According to DFT (r2SCAN), a neutral Cl vacancy defect (2-fold site) in a sheet of LiZnCl3 (supercell size: 40 atoms) has a vertical distance between the top and bottom atoms of 7.611 Å, an avg. 1NN radial relaxation around the defect (+ outward, − inward) of -0.222 Å and a largest displacement magnitude among host-lattice atoms of 0.369 Å.

According to DFT-PBEsol, a (0001) film of Pt3Au2 (about 12 Å thick ({111} on the underlying cubic axes), with Pd for the outermost Pt) (remark: doubtful) has a vertical distance between the top and bottom atoms of 9.289 Å.

At the DFT (r2SCAN) level, a neutral Ta vacancy defect in a sheet of Ta3CSe3 (supercell size: 28 atoms) shows a vertical distance between the top and bottom atoms of 5.900 Å, an avg. 1NN radial relaxation around the defect (+ outward, − inward) of 0.041 Å and a largest displacement magnitude among host-lattice atoms of 0.168 Å.

According to r²SCAN+rVV10, a 2D sheet of PdGeS3 (Cmc2_1, No. 36) (N = 3 layers) (remark: doubtful: the cell may not be fully relaxed) has a vertical distance between the top and bottom atoms of 28.95 Å and a mean interlayer spacing ⟨d⟩ of 10.30 Å.

According to DFT (r2SCAN), P replacing Te in a sheet of InGeTe3 (with 4.17% phosphorus) has a vertical distance between the top and bottom atoms of 3.990 Å, an average nearest-neighbor distance at the doped site of 2.295 Å and a change in the in-plane area per atom of -1.783 %.

At the DFT-PBEsol level, a neutral As-on-Sb antisite (3-fold site) in a sheet of Sb3AsS6 (supercell size: 40 atoms) shows a vertical distance between the top and bottom atoms of 5.296 Å, an avg. 1NN radial relaxation around the defect (+ outward, − inward) of -0.100 Å and a largest displacement magnitude among host-lattice atoms of 0.165 Å.

According to DFT (r2SCAN), a neutral S vacancy defect (site 1 of 3) in a sheet of ordered HfS1.5Te0.5 (supercell size: 36 atoms) has a vertical distance between the top and bottom atoms of 3.329 Å, an avg. 1NN radial relaxation around the defect (+ outward, − inward) of 0.417 Å and a largest displacement magnitude among host-lattice atoms of 0.426 Å.

At the DFT (r2SCAN) level, a neutral Ti vacancy in a sheet of GeTiTe3 (30-atom cell) shows a vertical distance between the top and bottom atoms of 3.858 Å, an avg. 1NN radial relaxation around the defect (+ outward, − inward) of 0.209 Å and a largest displacement magnitude among host-lattice atoms of 0.239 Å.

According to r²SCAN+D3(BJ), a 2D sheet of NbSnSe4 (C2/m, No. 12) (N = 2 layers) has a vertical distance between the top and bottom atoms of 9.203 Å and a mean interlayer spacing ⟨d⟩ of 6.055 Å.

According to r²SCAN+D3(BJ), a 2D sheet of ThOHCl (R-3m, No. 166) (number of layers: 1) has a vertical distance between the top and bottom atoms of 7.221 Å and a unit cell dimension a of 3.916 Å.

According to hybrid DFT (HSE06), Se replacing Te in a sheet of WTe2 (with 4.17% selenium) has a vertical distance between the top and bottom atoms of 3.707 Å, an average nearest-neighbor distance at the 3-coordinate dopant site of 2.529 Å and a change in the in-plane area per atom of -0.567 %.

At the DFT (r2SCAN) level, a neutral S vacancy defect (next to 1 Sn and 2 Ta) in a sheet of TiSn2TaS8 (supercell size: 36 atoms) shows a vertical distance between the top and bottom atoms of 3.355 Å, an avg. 1NN radial relaxation around the defect (+ outward, − inward) of 0.462 Å and a largest displacement magnitude among host-lattice atoms of 0.587 Å.